Calculated properties

At the MACE-MPA-0 (machine-learned potential) level, V3Cr3Ge2 (space group #155) (remark: without LO-TO splitting) shows a highest-frequency Γ mode without LO–TO splitting of 277 cm^-1.

According to PBEsol, Mg5CuNi2O8 (space group #123) (remark: doubtful; without LO-TO splitting) has a highest-frequency Γ mode without LO–TO splitting of 525 cm^-1.

At the PET-MAD-S 1.6+D3(BJ) (machine-learned potential) level, KBaP (space group #216) (remark: without LO-TO splitting) shows a highest-frequency Γ mode without LO–TO splitting of 189 cm^-1.

According to PET-OMat-S (machine-learned potential), SrPt2Zn3 (space group C2/m) (remark: without LO-TO splitting) has a highest-frequency Γ mode without LO–TO splitting of 214 cm^-1.

According to PET-OMat-S (machine-learned potential), TaMnNi2 (space group P4/mmm) (remark: without LO-TO splitting) has a highest-frequency Γ mode without LO–TO splitting of 257 cm^-1.

At the rVV10 level, C3H3IN2O3 (space group #11) (remark: without LO-TO splitting) shows a highest-frequency Γ mode without LO–TO splitting of 3107 cm^-1.

At the PBEsol level, LaNiRuGe2 (space group I-4m2) (remark: without LO-TO splitting) shows a highest-frequency Γ mode without LO–TO splitting of 282 cm^-1.

According to MACE-MPA-0 (machine-learned potential), PdAg2O (space group #63) (remark: without LO-TO splitting) has a highest-frequency Γ mode without LO–TO splitting of 407 cm^-1.

According to MACE-MPA-0+D3(BJ) (machine-learned potential), Ba2Ca2PBiS (space group #107) (remark: without LO-TO splitting) has a highest-frequency Γ mode without LO–TO splitting of 382 cm^-1.

At the PBEsol level, YRh2GaPb (space group #129) (remark: without LO-TO splitting) shows a highest-frequency Γ mode without LO–TO splitting of 227 cm^-1.

At the PBEsol level, FeAlGe (space group #62) (remark: without LO-TO splitting) shows a highest-frequency Γ mode without LO–TO splitting of 422 cm^-1.

According to MACE-MPA-0 (machine-learned potential), Ti3MoNi4 (space group #166) (remark: without LO-TO splitting) has a highest-frequency Γ mode without LO–TO splitting of 280 cm^-1.

According to SevenNet-0 (machine-learned potential), K2CdSi (space group #63) (remark: without LO-TO splitting) has a highest-frequency Γ mode without LO–TO splitting of 282 cm^-1.

At the PET-MAD-S 1.6 (machine-learned potential) level, Hf4GaGeC2 (space group #187) (remark: without LO-TO splitting) shows a highest-frequency Γ mode without LO–TO splitting of 571 cm^-1.

According to r2SCAN, SrB6 (space group #221) (-2.25% axial strain along [110] at fixed cross-section) (remark: without LO-TO splitting) has a highest-frequency Γ mode without LO–TO splitting of 1254 cm^-1.

According to PET-MAD-S 1.6 (machine-learned potential), HfTa2SiC4 (space group #156) (remark: without LO-TO splitting) has a highest-frequency Γ mode without LO–TO splitting of 798 cm^-1.